Calculations on Ni6CuZn2 (space group #12) with r2SCAN yield a K0 of 190 GPa.
Calculations on NiPt3Cu2 (space group #123) with r2SCAN yield a K0 of 219 GPa.
Calculations on MgIn2Se4 (space group #166) with r²SCAN+rVV10 yield a K0 of 34 GPa.
With r2SCAN, we obtain for BaSi2O5 (space group #62) a K0 of 38 GPa.
Calculations on LuNi4Sn (space group #216) with r2SCAN yield a K0 of 159 GPa.
Calculations on BiCrAsO6 (space group #5) with r²SCAN+U yield a K0 of 157 GPa.
With r2SCAN, we obtain for Mg7Rh3 (space group #12) a K0 of 75 GPa.
With r2SCAN, we obtain for BeP2 (space group P41212) a K0 of 88 GPa.
Calculations on CaSc2HfO6 (space group R3) with r2SCAN yield a K0 of 165 GPa.
Calculations on La2PdAgSb4 (space group #115) with r²SCAN+rVV10 yield a K0 of 71 GPa.
With r2SCAN, we obtain for Sc4InAlN2 (space group #187) a K0 of 111 GPa.
With r2SCAN, we obtain for SrIrCu2 (space group #166) a K0 of 83 GPa.